First-principles data

| Formula | Space group | System | Method | Remark | γ_surf [J/m²] |
|---|---|---|---|---|---|
| MgZrO3 | R3c | (11-20) surface | DFT (r2SCAN) | - | 1.67 |
| orthorhombic Sc-Ni-Al compound ScNiAl (110) | Imma | spin-restricted | DFT (r2SCAN) | - | 1.77 |
| In8Ga24O47Te | P1 | (11-1) surface | DFT (r2SCAN) | - | 0.45 |
| monoclinic Al₇CuAg₇BTe₁₆ (100) | P2 | - | DFT (r2SCAN) | - | 0.21 |
| Li3Ni2Zn8 | I-43m | (211) surface, no spin | DFT (r2SCAN) | - | 1.14 |
| orthorhombic V-Ru-Ir compound VRu₃Ir₂ (021) | Cmcm | - | DFT (r2SCAN) | - | 3.13 |
| rhombohedral magnesium molybdenum oxide (MgMo₆O₁₂) | R3̄ | (213̄1) facet | DFT (r2SCAN) | may be polar | 1.58 |
| tetragonal Al₂MgGeN₄ (110) | I4̄2m | - | DFT (r2SCAN) | - | 2.22 |
| trigonal ThAcO₂N (011̄2) | P3̄m1 | - | r2SCAN+rVV10 | - | 1.08 |
| chalcopyrite copper gallium ditelluride (111) | - | - | DFT (r2SCAN) | may be polar | 0.48 |
| Sc4TaC4 | C2/m | (010) surface | DFT (r2SCAN) | - | 1.64 |
| monoclinic Al₂Be₁₁Si₁₁P₂₄ (111̄) | C2 | - | DFT (r2SCAN) | may be polar | 1.47 |